[r²SCAN] polar orthorhombic (Pca21) HfO2 with Al on 6.25% of the cation sites, Ti on 3.12% of the cation sites and compensating vacancies on 1.56% of the O sites, stress-free, one quasi-random Hf29Al2TiO63 cell, single domain, axis 1 the long one and 3 along the polarization as counted from fluorite (remark: not checked against measurements): elastic stiffness constant C44 = 73 GPa, elastic stiffness constant C55 = 45 GPa, elastic stiffness constant C66 = 98 GPa
[HSE06-D3(BJ)//r²SCAN+rVV10] (NH2 + H)/AlN(10-10) at a coverage of one NH2 on each surface Al and one H on each surface N, reaction N-AlEt2* + H → N-AlEt(CH2CH2)* + H2 (hydrogen abstraction by a radical; following N-H* + AlEt3 → N-AlEt2* + C2H6; the grafted Al is bonded to one N and one NH2 of the surface), 0.93 nm² cell (remark: not checked against measurements): energy barrier relative to the adsorbed reactants = 0.08 eV, energy of the activated complex with the isolated reactants taken as zero = 0.14 eV, transition-state energy relative to the adsorbed products = 0.55 eV, overall activation energy (maximum energy increase from any state to any later state, including desorption) = 0.14 eV